Crystal  Symmetry  System  Theory  Remark  Mean density of states in a window of roughly ±0.2 eV centred on E$_F$ [states/eV per atom]
Ti4C2AsP  P-6m2  (11-20) surface, 6.3 Å film  HSE06  -  0.455
BaAu$_3$Ge  -  film with its surfaces parallel to the (100) planes, about 12 Å thick (on the ordered crystal's own axes), with Ag for the outermost Au  PBEsol  -  0.477
PdNi$_2$InSb (11$\bar{2}$0)  P3m1, no. 156  4.2 Å film  r2SCAN+rVV10  doubtful  0.764
Ca$_2$RuSi$_2$ (001)  C2/m, no. 12  8.8 Å film  PBEsol  -  0.751